## Sr2HfMnO6 (P4/mmm), started as P4/mmm
r²SCAN results
remark: not the ground state; doubtful
electronic density of states near the Fermi level (within about 0.2 eV): 0.095 states/eV per atom
spin polarization ratio near the Fermi energy: -10.72 %

## TaWTe4, ultrathin sheet, -1.5% biaxial strain in its plane
r²SCAN results
electronic density of states near the Fermi level (within about 0.2 eV): 0.571 states/eV per atom

## MgHfFe2Pt2 (Imm2), -1% biaxial strain in the (001) plane
PBE results
electronic density of states near the Fermi level (within about 0.2 eV): 0.730 states/eV per atom
spin polarization ratio near the Fermi energy: -30.34 %
largest local magnetic moment (spin contribution): 2.392 μ_B
energy relative to the unstrained structure: 2.611 meV/atom
average in-plane normal stress (+ tensile, − compressive): -2.590 GPa

## PtAl4 (I4/m)
PBE results
electronic density of states near the Fermi level (within about 0.2 eV): 0.377 states/eV per atom

## SrSi2Ge (P4/mmm), at 0.5 GPa
PBE results
remark: doubtful
electronic density of states near the Fermi level (within about 0.2 eV): 0.266 states/eV per atom
mean Fermi velocity ⟨vF⟩: 6.345 10⁵ m/s

## BaYO3 (Imma)
r²SCAN results
electronic density of states near the Fermi level (within about 0.2 eV): 1.360 states/eV per atom

## TaCrMo2N4 (P-6m2), -2.25% uniaxial strain along [11-20], other dimensions held
r²SCAN results
electronic density of states near the Fermi level (within about 0.2 eV): 0.455 states/eV per atom
energy relative to the unstrained structure: 9.949 meV/atom
uniaxial stress σ (positive in tension): -14.81 GPa

## ZrTi3N4 (Pm-3m)
revPBE results
electronic density of states near the Fermi level (within about 0.2 eV): 0.445 states/eV per atom

## CoPdSi2 (P21)
WC results
electronic density of states near the Fermi level (within about 0.2 eV): 0.439 states/eV per atom

## AuZn2 (I4/mmm), +2.25% uniaxial strain along [110]
PBEsol results
electronic density of states near the Fermi level (within about 0.2 eV): 0.268 states/eV per atom
mean Fermi velocity ⟨vF⟩: 11.88 10⁵ m/s
uniaxial stress σ (positive in tension): 1.744 GPa

## GST124 (R-3m)
LDA results
electronic density of states near the Fermi level (within about 0.2 eV): 0.317 states/eV per atom

## MnCoB4 (Pmm2), +1.2% biaxial strain in the (001) plane
PBEsol results
electronic density of states near the Fermi level (within about 0.2 eV): 0.266 states/eV per atom
energy relative to the unstrained structure: 4.240 meV/atom
average in-plane normal stress (+ tensile, − compressive): 7.425 GPa

## MoZrS4 (P-6m2)
PBE results
remark: doubtful
electronic density of states near the Fermi level (within about 0.2 eV): 0.164 states/eV per atom

## C15 MgZn2
LDA results
electronic density of states near the Fermi level (within about 0.2 eV): 0.240 states/eV per atom

## C15 NbCr2
r²SCAN results
electronic density of states near the Fermi level (within about 0.2 eV): 0.924 states/eV per atom

## fluorite-type Al2Cu (Fm-3m), started as Fm-3m
LDA results
electronic density of states near the Fermi level (within about 0.2 eV): 0.276 states/eV per atom
mean Fermi velocity ⟨vF⟩: 11.43 10⁵ m/s

## InSn (Cmme), at 1 GPa
PBE results
electronic density of states near the Fermi level (within about 0.2 eV): 0.470 states/eV per atom
mean Fermi velocity ⟨vF⟩: 10.31 10⁵ m/s

## Sn7C (P-43m), -4.5% biaxial strain in the (001) plane
PBE results
electronic density of states near the Fermi level (within about 0.2 eV): 0.355 states/eV per atom
energy relative to the unstrained structure: 18.69 meV/atom
average in-plane normal stress (+ tensile, − compressive): -2.243 GPa

## A15 Mo3Ir, +1.2% biaxial strain in the (001) plane
r²SCAN results
electronic density of states near the Fermi level (within about 0.2 eV): 1.127 states/eV per atom

## Al2PBi (R3m)
PBEsol results
remark: doubtful
electronic density of states near the Fermi level (within about 0.2 eV): 0.060 states/eV per atom

## TiMoN (I4_1md), +0.8% biaxial strain in the (001) plane
LDA results
electronic density of states near the Fermi level (within about 0.2 eV): 0.842 states/eV per atom

## L10 TiGa (P4/mmm), +1.2% uniaxial strain along [001]
PBE results
electronic density of states near the Fermi level (within about 0.2 eV): 0.725 states/eV per atom
mean Fermi velocity ⟨vF⟩: 4.157 10⁵ m/s
energy relative to the unstrained structure: 0.743 meV/atom
uniaxial stress σ (positive in tension): 1.549 GPa

## cubic double perovskite Ba2CaOsO6
TPSS results
electronic density of states near the Fermi level (within about 0.2 eV): 0.460 states/eV per atom
spin polarization ratio near the Fermi energy: 90.76 %
largest local magnetic moment (spin contribution): 1.318 μ_B

## MgAu2Al (P6_3/mmc)
r²SCAN results
remark: doubtful: the k-mesh, or the interpolation on it, may be too coarse
electronic density of states near the Fermi level (within about 0.2 eV): 0.200 states/eV per atom

## CdMgSeTe (P4/mmm)
PBEsol results
electronic density of states near the Fermi level (within about 0.2 eV): 0.152 states/eV per atom
mean Fermi velocity ⟨vF⟩: 5.764 10⁵ m/s

## PbSi4C4Sn (P3m1)
rSCAN results
electronic density of states near the Fermi level (within about 0.2 eV): 0.157 states/eV per atom

## TaW2N3 (P-6m2), +2% biaxial strain in the (0001) plane
PBE results
electronic density of states near the Fermi level (within about 0.2 eV): 0.436 states/eV per atom
energy relative to the unstrained structure: 15.45 meV/atom
average in-plane normal stress (+ tensile, − compressive): 11.92 GPa

## ScVGe4 (F222), -0.5% biaxial strain in the (010) plane
PBE results
electronic density of states near the Fermi level (within about 0.2 eV): 0.441 states/eV per atom
energy relative to the unstrained structure: 0.876 meV/atom
average in-plane normal stress (+ tensile, − compressive): -1.489 GPa

## TaSi4C5 (P3m1)
PBEsol results
electronic density of states near the Fermi level (within about 0.2 eV): 0.270 states/eV per atom

## InGaPSb (P3m1)
PBE results
electronic density of states near the Fermi level (within about 0.2 eV): 0.154 states/eV per atom
mean Fermi velocity ⟨vF⟩: 3.346 10⁵ m/s

## NiMn (P-6m2)
rev-vdW-DF2 results
remark: not the ground state; doubtful
electronic density of states near the Fermi level (within about 0.2 eV): 1.555 states/eV per atom
mean Fermi velocity ⟨vF⟩: 2.646 10⁵ m/s

## WMo3 (P2/m)
PBEsol results
electronic density of states near the Fermi level (within about 0.2 eV): 0.580 states/eV per atom